Calculated properties

N substituting for O together with added F near the amorphous SiO2/amorphous InGaZnO4 interface (structural model 2), at a depth of 3.5 Å in amorphous InGaZnO4 from interface 1; HSE06 (remark: one site in one model; its depth differs with its charge; not checked against measurements); F binding energy relative to interstitial F 7.0 Å into a-InGaZnO4, positive if bound, E_F at the CBM of a-InGaZnO4 0.23 eV